Computed values

compound, symmetry, system, method, remark, result
CuAu-ordered GaP0.5As0.5, -, -2% biaxial strain in the (001) plane, DFT-PBEsol, without LO-TO splitting, highest zone-center phonon 354 cm⁻¹
rutile-type iridium(IV) oxide, -, +4.5% shear strain between [110] and [001], r2SCAN+rVV10, -, density of states within about 0.2 eV of the Fermi level 0.468 states/eV per atom; energy relative to the unstrained cell 7.700 meV/atom; shear stress 5.197 GPa
YIrAgAl5, "C2/m, No. 12", -, DFT (LDA), -, density of states within about 0.4 eV of the Fermi level 0.345 states/eV per atom
Hf5Se9Te, P3m1, "+2% biaxial strain in the (0001) plane, other dimensions held", HSE06+D3(BJ), -, theoretical smallest direct gap 1.070 eV
CoRuAg16, "C2/m, No. 12", -, HSE12s, -, density of states within about 0.4 eV of the Fermi level 0.256 states/eV per atom; spin polarisation near the Fermi level -9.85 %; largest spin moment on one atom 2.042 μB
Cr6N, "P-31m, No. 162", -, DFT-HSE06, -, theoretical band gap 0.00 eV
Hf5Cd4Al, P4/mmm, +0.5% biaxial strain in the (001) plane, r2SCAN+SOC, -, theoretical band gap 0.00 eV
In2Ge2S7, "Fd-3m, No. 227", -, SOGGA, -, volume 19.9 Å³ per atom